Calculated properties

At the RPBE level, a single Au adatom at a B step (with a triangular microfacet) of Ir(111) shows a ΔE(terrace → step foot) of -0.421 eV.

According to r2SCAN+rVV10, a single In adatom at an A step (with a square microfacet) of Os(0001) has a ΔE(terrace → step foot) of -1.177 eV.